DFT results

extra H2O (molecular or dissociated to form two hydroxyls) in amorphous Ga2O3, sites beside voids, averaged; HSE06 hybrid DFT (remark: a learned potential made the glass; not checked against measurements, and a related check on crystals missed); energy of two hydroxyls relative to the intact molecule -0.43 eV
extra H₂O molecule, whole or dissociated into two OH groups, in amorphous Ga-Zn oxide (Ga:Zn = 1:1), sites beside voids, averaged; HSE06 hybrid DFT (remark: a learned potential made the glass; not checked against measurements, and a related check on crystals missed); energy of two hydroxyls relative to the intact molecule -0.35 eV